Calculated properties

Crystal, Symmetry, Theory, Result
FeAgZn₄, P4/mmm, DFT (r2SCAN), Fe 3d partial density of states at the Fermi level per eV per Fe atom 0.62; Ag 4d partial density of states at the Fermi level per eV per Ag atom 0.025; Zn 3d partial density of states at the Fermi level per eV per Zn atom 0.006
ZrZnInGa, Pmmm, DFT (r2SCAN), Zr 4d partial density of states at the Fermi level per eV per Zr atom 0.57; Zn 3d partial density of states at the Fermi level per eV per Zn atom 0.008; In 5s partial density of states at the Fermi level per eV per In atom 0.029; In 5p partial density of states at the Fermi level per eV per In atom 0.15; Ga 4s partial density of states at the Fermi level per eV per Ga atom 0.047; Ga 4p partial density of states at the Fermi level per eV per Ga atom 0.13
NpAm₂O₆, P-3m1, r²SCAN+U, Np 6d partial density of states at the Fermi level per eV per Np atom 0.027; Np 5f partial density of states at the Fermi level per eV per Np atom 0.73; Am 6d partial density of states at the Fermi level per eV per Am atom 0.040; Am 5f partial density of states at the Fermi level per eV per Am atom 1.44; O 2p partial density of states at the Fermi level per eV per O atom 0.22
SrCaRu₂Si₄, Pm, DFT (r2SCAN), Sr 4d partial density of states at the Fermi level per eV per Sr atom 0.35; Ca 3d partial density of states at the Fermi level per eV per Ca atom 0.30; Ru 4d partial density of states at the Fermi level per eV per Ru atom 0.58; Si 3p partial density of states at the Fermi level per eV per Si atom 0.22
CeBiNpN₂, I4mm, DFT (r2SCAN), Ce 5d partial density of states at the Fermi level per eV per Ce atom 0.091; Ce 4f partial density of states at the Fermi level per eV per Ce atom 0.54; Bi 6s partial density of states at the Fermi level per eV per Bi atom 0.021; Bi 6p partial density of states at the Fermi level per eV per Bi atom 0.55; Np 6d partial density of states at the Fermi level per eV per Np atom 0.061; Np 5f partial density of states at the Fermi level per eV per Np atom 0.55
Ti₂Rh₂Zn, Immm, DFT (r2SCAN), Ti 3d partial density of states at the Fermi level per eV per Ti atom 1.23; Rh 4d partial density of states at the Fermi level per eV per Rh atom 0.28; Zn 3d partial density of states at the Fermi level per eV per Zn atom 0.015
Ti5C3As2, R-3m, DFT (r2SCAN), Ti 3d partial density of states at the Fermi level per eV per Ti atom 0.79; C 2p partial density of states at the Fermi level per eV per C atom 0.15; As 4s partial density of states at the Fermi level per eV per As atom 0.017; As 4p partial density of states at the Fermi level per eV per As atom 0.68
SrPdAl, Pnma, DFT (r2SCAN), Sr 4d partial density of states at the Fermi level per eV per Sr atom 0.38; Pd 4d partial density of states at the Fermi level per eV per Pd atom 0.18; Al 3p partial density of states at the Fermi level per eV per Al atom 0.63